DFT results

CdI2-type MnI2
functional: PBE
spin moment of Mn: 4.42 μB
expt.: ordered moment = 4.6 μB (hexagonal, for Mn, neutron diffraction)